DFT results

| Compound | Symmetry | System | Functional | Remark | Substitution energy [eV] |
|---|---|---|---|---|---|
| blue gold (AuIn$_2$) | - | Ag-for-In substitution (Ag$_{In}$), 1/16 substitution | HSE06 | doubtful | 0.47 |
| Nb$_{13}$Pd$_3$ | Amm2, orthorhombic | Mo-for-Nb substitution (Mo$_{Nb}$) (site 5 of 7), 1/26 substitution | WC | doubtful: it includes the strain energy of another functional's geometry | 0.17 |
| YSc$_3$In$_2$N$_6$ | P3m1, trigonal | O-for-N substitution (O$_{N}$) (site 1 of 6), 1/24 substitution | N12 | doubtful: it includes the strain energy of another functional's geometry | -3.34 |
| Y$_5$As$_3$ | P$\bar{3}$1m, trigonal | Si-for-As substitution (Si$_{As}$), 1/18 substitution | r2SCAN+SOC | doubtful: it includes the strain energy of another functional's geometry | 1.20 |
| CaScZn$_4$ | F$\bar{4}$3m, cubic | Lu-for-Sc substitution (Lu$_{Sc}$), 1/4 substitution | PET-OMat-S (machine-learned potential) | - | -0.04 |
| NbWMoSe$_6$ | Cm, monoclinic | As-for-Se substitution (As$_{Se}$) (site 3 of 6), 1/18 substitution | HSE06+D3(BJ) | doubtful: it includes the strain energy of another functional's geometry | 1.65 |
| Heusler MnCo$_2$Si | - | Ge-for-Co substitution (Ge$_{Co}$), 1/16 substitution | PBEsol | - | 2.56 |
| Pt$_3$In$_7$ | Im$\bar{3}$m, cubic | Sn-for-Pt substitution (Sn$_{Pt}$), 1/12 substitution | MACE-MPA-0 (machine-learned potential) | - | 2.05 |
| CaCuBi | P6$_3$mc, hexagonal | Sn-for-Bi substitution (Sn$_{Bi}$), 1/8 substitution | MACE-MPA-0 (machine-learned potential) | - | -0.02 |
| Nb$_3$WCr$_8$ | P3m1, trigonal | vanadium-for-Nb substitution (next to 12 Cr, 3 Nb and 1 W), 1/9 substitution | r2SCAN | - | 0.32 |
| ZrCu$_2$Zn$_{10}$ | P$\bar{1}$, triclinic | Cd-for-Zn substitution (Cd$_{Zn}$) (10-fold site), 1/20 substitution | PBEsol | - | 0.76 |
| HfTi$_2$B$_4$ | Immm, orthorhombic | Nb-for-Ti substitution (Nb$_{Ti}$), 1/10 substitution | MS0 | doubtful: it includes the strain energy of another functional's geometry | 0.06 |